Y2NiGa (P4/mmm)
functional: MACE-MPA-0 (machine-learned potential)
second-order elastic constant C$_{44}$: 38.57 GPa
Poisson's ratio ν$_{H}$ in the Hill approximation: 0.285
polycrystalline longitudinal sound velocity: 4.415 km s⁻¹
aggregate shear-wave velocity V$_{S}$: 2.422 km s⁻¹
θ$_{D}$ from elastic constants: 289.8 K

sphalerite (ZnS), +6.75% [110]/[001] shear strain
functional: GGA-PBEsol
computed band gap: 1.84 eV
experiment: unstrained ZnS (cubic, F-43m): band gap 3.8 eV (single crystal)